Ag2Hg2SiSe3S2 (C2) by G0W0 from r2SCAN (with r2SCAN's spin-orbit coupling added) -> computed spin-orbit-corrected G0W0 minimum direct gap 1.25 eV, computed direct QP gap minus fundamental QP gap (G_0W_0, SOC included) 0.04 eV
orthorhombic Ga<sub>3</sub>ZnLiAs<sub>4</sub> (I222, no. 23) by HSEsol -> computed VBM–CBM gap 1.23 eV
orthorhombic InMgLiS<sub>3</sub> (Imm2, no. 44) by r2SCAN+rVV10 -> bulk elastic modulus 67 GPa
triclinic YLa<sub>3</sub>Si<sub>4</sub>O<sub>13</sub> (P-1, no. 2) by r²SCAN -> formation energy per atom -3.39 eV atom⁻¹
monoclinic YbSbSe<sub>3</sub> (P2<sub>1</sub>/c, no. 14) by r2SCAN+D4 (remark: the magnetic order is undecided) -> magnetic moment 0.00 Bohr magnetons per atom
monoclinic SiB<sub>12</sub>C<sub>2</sub> (Cm, no. 8) by r²SCAN -> formation energy per atom -0.11 eV atom⁻¹
monoclinic Mg<sub>5</sub>GdSr<sub>5</sub>LiO<sub>12</sub> (P2<sub>1</sub>/m, no. 11) by HSEsol -> atomic volume 12.6 Å³ per atom
monoclinic InLa<sub>4</sub>RbTe<sub>4</sub> (133) surface (C2/m, no. 12) by r2SCAN+rVV10 -> WF 3.29 eV
WC-type HfS (0001) surface (P-6m2, no. 187) by r²SCAN -> WF 5.02 eV
tetragonal Al<sub>3</sub>Fe<sub>5</sub>MnW<sub>2</sub>Ti (I-4m2, no. 119) by r²SCAN -> magnetic moment 0.00 Bohr magnetons per atom
rhombohedral Cu<sub>21</sub>IrRh<sub>6</sub>Mg<sub>14</sub> (0001) surface (R-3, no. 148) by r²SCAN -> adsorption energy of the undissociated CH<sub>4</sub> molecule with the r²SCAN meta-GGA -0.11 eV
Cd2ZnTe2Se (Cmc21) by r2SCAN+rVV10 -> bulk elastic modulus 49 GPa
tetragonal AlHgMgCuTe<sub>4</sub> (I-4, no. 82), interstitial H atom (H<sub>i</sub>) by r2SCAN, against HSE06's band edges -> donor ionisation energy (E<sub>C</sub> − E<sub>D</sub>) 0.86 eV, acceptor CTL w.r.t. VBM 0.81 eV, ionisation energy of the defect's deepest level with respect to the closer band edge 0.81 eV, formation energy of interstitial H⁺ with the Fermi level at the valence band maximum 0.98 eV
tetragonal AlCuBPN<sub>4</sub> (I-4, no. 82) by r²SCAN -> atomic volume 8.6 Å³ per atom
trigonal ZnCuNaTe<sub>2</sub> (P3m1, no. 156) by SCAN -> magnetic moment 0.00 Bohr magnetons per atom
hexagonal Sn<sub>2</sub>Ta<sub>3</sub>C<sub>2</sub> (P6<sub>3</sub>/mmc, no. 194) by r²SCAN -> atomic volume 17.1 Å³ per atom
eulytite (Bi<sub>4</sub>Si<sub>3</sub>O<sub>12</sub>), neutral vacancy on the O sublattice (V<sub>O</sub>), O-rich by r²SCAN -> energy of formation 4.96 eV
high quartz (SiO<sub>2</sub>) by r²SCAN -> magnetic moment 0.00 Bohr magnetons per atom
perovskite MgKF<sub>3</sub> (310) surface (Pm-3m, no. 221) by r2SCAN+rVV10 -> surface energy 0.90 J m-2
trigonal Pb<sub>2</sub>Zr<sub>5</sub>B<sub>8</sub> (P3m1, no. 156) by r²SCAN -> formation energy per atom -0.73 eV atom⁻¹
monoclinic Cu<sub>2</sub>LiSbO<sub>4</sub> (C2/c, no. 15) by r²SCAN -> formation energy per atom -1.30 eV atom⁻¹
Ta2N3 (P-4m2) by r²SCAN -> volumetric mass density 13.14 g/cc, formation energy with respect to competing phases 43 meV/atom, cohesive energy E<sub>c</sub> 7.30 eV atom⁻¹, density of states at the Fermi level 0.20 per eV per atom
monoclinic GaMo<sub>3</sub>Si<sub>5</sub> (C2, no. 5) by r²SCAN -> magnetic moment 0.00 Bohr magnetons per atom
hexagonal Ti<sub>5</sub>ZrHf<sub>3</sub> (P-62m, no. 189) by LDA -> atomic volume 18.2 Å³ per atom
CaAg2(CO3)2 (R-3) by HSE06 -> computed VBM–CBM gap 3.29 eV
AlDyO<sub>3</sub> perovskite, Al-site Si (Si<sub>Al</sub>) by the study of a defect in HSE06 (with r2SCAN's lattice and size correction) (remark: 4f levels left out) -> HSE06 dopant donor ionization energy E<sub>C</sub> − E<sub>D</sub> 0.89 eV, acceptor transition level of the defect above the valence band maximum (HSE06) 6.64 eV, depth of the deepest CTL from the closest band edge (HSE06 hybrid functional) 0.89 eV
monoclinic Al<sub>4</sub>Bi<sub>4</sub>Ca<sub>7</sub>O<sub>7</sub> (C2/c, no. 15) by r²SCAN -> magnetic moment 0.00 Bohr magnetons per atom
tetragonal ZnAuCoHf (I-4m2, no. 119) by r²SCAN -> largest atomic magnetic moment 1.73 μ_B, μ<sub>0M</sub> 0.00 T, abs((N_↑ − N_↓)/(N_↑ + N_↓)) at E<sub>F</sub> 0.00 %, E(lowest non-FM order) − E(FM) -26 meV per magnetic atom
rhombohedral Sr<sub>3</sub>As<sub>2</sub>O<sub>8</sub> (R-3m, no. 166) by r2SCAN+rVV10 -> shear modulus of elasticity 48 GPa, Young's modulus of elasticity 124 GPa
orthorhombic Sc<sub>3</sub>Bi<sub>2</sub>SbO<sub>12</sub> (Cmmm, no. 65) by r2SCAN+rVV10 -> volumetric mass density 6.42 g/cc, cohesive energy E<sub>c</sub> 5.35 eV atom⁻¹
hexagonal AlInBaO<sub>4</sub> (P6<sub>3</sub>, no. 173) by HSE06 -> computed minimum direct energy gap 4.42 eV, computed band-gap energy (incl. SOC) 4.36 eV
CdBe2S3 (Cmc21) by r2SCAN+rVV10 -> atomic volume 17.2 Å³ per atom